PET-OMAD-S (machine-learned potential) predicts that the (110) surface of Ag7Cu [P4/mmm] (8.1 Å film) has a surface energy γ of 1.2 J/m2.
MACE-MPA-0 (machine-learned potential) gives the (0001) surface of Co (cobalt) [P6/mmm] (10.4-Å-thick slab) a surface energy γ of 2.2 J/m2. When Co (phase not stated) is measured, the mean surface energy is 2.282 J/m² (high temperature, printed temperature unit doubtful).
DFT (r2SCAN) gives the (010) surface of TiVO4 [P21/m] (11.0-Å-thick slab) a surface energy γ of 0.5 J/m2.
hybrid DFT (HSE06) gives the (110) surface of La4SbSe2S [Imma] (6.1 Å film) (remark: doubtful: it includes the strain energy of another functional's geometry) a surface energy γ of 0.5 J/m2.
hybrid DFT (HSE06) gives the (110) surface of ordered Mg0.5Hg0.5Se [I-42d] (10.6-Å-thick slab) a surface energy γ of 0.3 J/m2.
SG4 predicts that the (10-10) surface of Y3PtGa3Sn2 [P-62m] (12.5-Å-thick slab) (remark: doubtful: it includes the strain energy of another functional's geometry) has a surface energy γ of 0.9 J/m2.
rigid-ion Morse (force field) gives the (001) surface of NiSiO3 (nickel metasilicate) [C2/c] (7.3-Å-thick slab) (remark: doubtful: the cells may differ in a second way, such as a distortion that only some of them made, so their differences needn't come from the stated change) a surface energy γ of 1.7 J/m2.
r2SCAN+SOC predicts that the (110) surface of ZrRuRhGa [F-43m] (11.0-Å-thick slab) (remark: doubtful: it includes the strain energy of another functional's geometry) has a surface energy γ of 2.1 J/m2.
hybrid DFT (HSE06) gives the (0001) surface of CaY3 [P63/mmc] (11.4-Å-thick slab) (remark: doubtful: it includes the strain energy of another functional's geometry) a surface energy γ of 0.9 J/m2.
DFT-LDA predicts that the (100) surface of Ta3Al2 [P4/mbm] (13.8-Å-thick slab) (remark: doubtful: it includes the strain energy of another functional's geometry) has a surface energy γ of 2.9 J/m2.
hybrid DFT (HSE06) predicts that the (11-20) surface of Hf2GaC [R-3m] (8.1-Å-thick slab) (remark: doubtful: it includes the strain energy of another functional's geometry) has a surface energy γ of 2.6 J/m2.
DFT (r2SCAN) gives the (11-20) surface of Hf2ZrTiN4 [R-3m] (7.9-Å-thick slab) a surface energy γ of 2.9 J/m2.
DFT (r2SCAN) gives the (010) surface of Ca2PtAu [Amm2] (5.8-Å-thick slab) a surface energy γ of 1.0 J/m2.
hybrid DFT (HSE06) gives the (0001) surface of EuHg3 [P63/mmc] (10.1-Å-thick slab) (remark: not the ground state; doubtful: it includes the strain energy of another functional's geometry) a surface energy γ of 0.4 J/m2.
rVV10 gives the (110) surface of IrRhGe4 [I41/amd] (6.2-Å-thick slab) (remark: doubtful: it includes the strain energy of another functional's geometry) a surface energy γ of 1.0 J/m2.
hybrid DFT (HSE06) predicts that the (010) surface of In3AsS3 [Cm] (4.0 Å film) has a surface energy γ of 0.3 J/m2.